Formula	Symmetry	System	Method	Result
VSn2PtS8	-	2D form, -1.6% biaxial strain in its plane	DFT (PBEsol)	work function 6.10 eV
hexagonal tungsten disilicide	P6222	-4.5% biaxial strain in the (0001) plane, other dimensions held	r2SCAN meta-GGA	energy relative to the unstrained cell 111.6 meV/atom; mean in-plane stress, positive in tension -33.86 GPa